At the r2SCAN level, Pb3Si5 in Pmm2, no. 25 (+1% uniaxial strain along [100]) shows a volume of 27.0 Å³ per atom.
According to PBEsol, HgZn5SeTe5 in P3m1, no. 156 has a bulk modulus of 49 GPa.